DFT results

With r2SCAN+rVV10, we obtain for Ba$_2$SiTe$_2$Se$_2$ [P2$_1$/m, no. 11] a mean Bader charge (Ba) of 1.46 e, a mean Bader charge (Si) of 1.63 e, a mean Bader charge (Te) of -0.99 e and a mean Bader charge (Se) of -1.28 e.

With r2SCAN, we obtain for BaAgSF [P4/nmm] a bulk modulus of 58 GPa.

Calculations on FeNi2P [Pnma] with r2SCAN yield a field gradient Vzz (P) of 1.79 ×10²¹ V/m² and a field gradient's asymmetry (P) of 0.05.

With r2SCAN, we obtain for Pd8Bi2As [C2/m] a resistivity times mean free path along worst axis of 24.9 ×10⁻¹⁶ Ω m².

Calculations on the strontium platinum indium arsenide Sr$_2$Pt$_4$InAs$_3$ [P-4m2, no. 115] with r2SCAN yield a reflectance (450 nm) of 36 %, a reflectance (550 nm) of 48 %, a reflectance (633 nm) of 51 % and a reflectance (650 nm) of 51 %.

With r2SCAN, we obtain for the scandium niobium silicide ScNb$_2$Si$_2$ [P4/mbm, no. 127] a quadrupole coupling size (Nb) of 10.7 MHz, a highest NQR line (Nb) of 1.68 MHz, a field gradient Vzz (Si) of 1.40 ×10²¹ V/m² and a field gradient's asymmetry (Si) of 0.45.

Calculations on the lanthanum platinum silicide La$_2$Pt$_6$Si [P-3m1, no. 164] with r2SCAN yield an electrons per atom (filled shells, Si 3p) of 2.7 and a band centre from the Fermi level (filled shells, Si 3p) of -4.88 eV.

With r2SCAN, we obtain for Tl$_2$C$_2$O$_4$ [P2$_1$/c, no. 14] a r2SCAN gap without the coupling of 3.16 eV.

Calculations on Hf$_4$CrZn$_3$ intermetallic [P4/mmm, no. 123] with r2SCAN yield an interband ε2 (0.5 eV) of 37, an interband ε2 (0.75 eV) of 34, an interband ε2 (1 eV) of 25, an interband ε2 (1.25 eV) of 25, an interband ε2 (1.5 eV) of 23 and an interband ε2 (2 eV) of 24.

With HSE06, we obtain for the copper cadmium neptunium oxide CuCd$_2$NpO$_6$ [C2/m, no. 12] a calculated band gap of 2.86 eV.

Calculations on Ti$_2$Mn$_3$Fe intermetallic [R-3m, no. 166] with r2SCAN yield an interband ε2 (0.5 eV) of 76, an interband ε2 (0.75 eV) of 63, an interband ε2 (1 eV) of 46, an interband ε2 (1.25 eV) of 41, an interband ε2 (1.5 eV) of 42 and an interband ε2 (2 eV) of 32.

With r2SCAN, we obtain for Y$_3$Pt$_2$ZnIn$_3$ intermetallic [P-62m, no. 189] a mean Bader charge (Y) of 1.71 e, a mean Bader charge (Pt) of -1.88 e, a mean Bader charge (Zn) of -0.63 e and a mean Bader charge (In) of -0.25 e.